Computed values

[r2SCAN meta-GGA] non-crystalline In-Zn oxide of metal composition In:Zn = 2:1, O atom (bonded to 2 In and 2 Zn; 3.86 Å from the defect) at interstitial H (charge -1; as a hydroxyl; nearest metals In at 2.5 Å, Zn at 2.5 Å, In at 2.6 Å, In at 2.7 Å and In at 3.0 Å) (remark: not checked against measurements; a learned potential made the glass; it may ionize in a larger cell; metals trap two of the electrons, and in HSE06 such forms are almost never as stable as charge +1; without the cell's charged background, about 0.2 eV higher per unit of positive charge; with the core hole its sign may differ): O 1s XPS binding energy shift (initial-state approximation) referenced to the mean of all O sites in the defect-free film = -0.18 eV, initial-state O 1s core-level binding energy shift relative to the same atom in the defect-free structure = 0.10 eV
[r2SCAN+rVV10] Si4O5N2 with an amorphous structure, reaction Si-O + H2 → Si-H + H-O of one molecule with one Si-O bond, at one 1.65 Å bond picked for a low transition state and for a low product, with the attacked Si bonded to 2 O and 2 N, and the leaving O to 2 Si at an angle of 91° to the bond, in the product (remark: a learned potential made the glass): partial charge of the attacked silicon from Bader analysis = 3.01 e, Bader charge on the leaving O atom = -1.47 e, net Bader charge on the reacting molecule's attacking H = -0.65 e, partial charge (Bader) on the transferred H = 0.67 e
[r2SCAN ΔSCF on r2SCAN+rVV10 geometries] OH-terminated α-Al2O3(0001) with terminal and bridging OH densities of 5.1 and 5.1 nm⁻², respectively, Cl atom (in ClH2Si; bonded to Si; accepting an H bond from O) of reacted SiH2Cl2 (split into ClH3OSi (with OH from the slab, with no bond to the surface) and Cl (on Al)), adsorbed at a surface density of 0.73 × 10¹⁴ per cm² (remark: its lab check passed, but had no case like this; other products may be lower): binding energy E_b of the chlorine 2p3/2 level with respect to the vacuum level of the surface without adsorbates (calibrated to one measured line) = 205.27 eV
[HISS + one-dimensional multiphonon theory with HSE06 coupling] zinc-blende ZnS, missing S atom, net magnetization 1 μB (q = +1), 0 μB (q = 0) (remark: one charge is never the lowest (negative U); one vibration describes it poorly; from an extrapolated curve; other routes probably dominate; such values missed their lab check badly, and real capture can be far faster): σ_p(T = 300 K) for direct multiphonon capture of a hole at a defect of charge 0 = 1.4e-15 cm²
[r2SCAN meta-GGA] an extra Bi atom in porous organosilicate glass (SiCOH) with two methyl groups to three Si, charge -1, Fermi level at mid-gap, mean over cells' lowest sites (remark: not checked against measurements; the glass is a bond-switching model): E_sol (ref. bulk Bi) = 4.02 eV, formation energy with μ_Bi set to the energy of an isolated Bi atom = 1.74 eV
[rev-vdW-DF2 on r2SCAN+rVV10 geometries] Al3O3N with an amorphous structure, one Ne atom, at the minimum-energy site of one simulation cell, centre 2.18 Å from the closest atom of the guest-free glass, closest contact Ne···Al = 2.27 Å (remark: not checked against measurements; a learned potential made the glass): ΔE_sol (free gas → dissolved state, negative if exothermic) = 0.83 eV
[r2SCAN meta-GGA] wurtzite GaN [P63mc], Al on Ga's site next to interstitial N, charge +2, C1 symmetry, local vibrational mode: the 2nd highest of 8: harmonic vibrational frequency = 794 1/cm, harmonic frequency calculated in the 72-atom host supercell with one k-point = 802 1/cm, harmonic vibrational frequency with one ¹⁴N atom 1.84 Å from the defect's Al replaced by ¹⁵N = 786 1/cm
[r2SCAN meta-GGA] non-crystalline Ga-Zn oxide of metal composition Ga:Zn = 1:1, O atom (bonded to 2 Ga and 2 Zn; 2.92 Å from the defect) at interstitial H (charge +1; as a hydroxyl; nearest metals Zn at 2.3 Å, Ga at 2.6 Å, Ga at 2.6 Å, Zn at 2.6 Å and Zn at 2.7 Å) (remark: not checked against measurements; a learned potential made the glass; without the cell's charged background, about 0.2 eV higher per unit of positive charge; with the core hole its sign may differ): O 1s XPS binding energy shift (initial-state approximation) referenced to the mean of all O sites in the defect-free film = -0.03 eV, initial-state O 1s core-level binding energy shift relative to the same atom in the defect-free structure = 0.03 eV